A surface Zr atom (bonded to 6 O, and to Cl of the adsorbate; 1.3 Å below the adsorbate-free surface's top heavy atom; one of 4 alike) beside reacted WCl6 (split into Cl5W (on O and Zr) and Cl (on Zr)) on bare (-111) surface of monoclinic ZrO2 (coverage 0.75 per nm²) was studied in PBEsol ΔSCF on r2SCAN+rVV10 geometries (remark: its lab check passed, but had no case like this; its calibration, in a metal, may not carry over; other products may be lower; less sure for a transition metal in a compound), where its E_B(Zr 3d5/2) (adsorbate-free surface E_vac = 0, calibrated to one experimental line) equals 186.41 eV.

Within hybrid DFT (HSE06), the (Al_Si + O_N) complex in beta-Si3N4 (#176) (on the N site with 3 Si neighbours at a mean 1.73 Å, net spin 1 μB at charge -1 and 0 μB at charge -2) (remark: one charge is never the lowest (negative U); the pair isn't bound at some charges; such values missed their lab check) is found to have a PL FWHM (0 K, hole capture, initial charge -2) of 0.63 eV.